amorphous InGaZnO4 of low density (5.53 g/cm³), O atom (bonded to 1 In, 1 Ga and 1 Zn; 3.36 Å from the defect) at interstitial H (charge -1; as H on metal; nearest metals In at 1.7 Å, Zn at 2.7 Å, In at 2.7 Å, Zn at 3.9 Å and Ga at 3.9 Å); DFT-r2SCAN (remark: such values missed their lab check; a learned potential made the glass; usually not the lowest form at this charge; includes a lasting rearrangement of the glass; the sign means little, as η is near 1); quadrupole coupling C_Q of ¹⁷O 5.22 MHz; field-gradient asymmetry η 0.91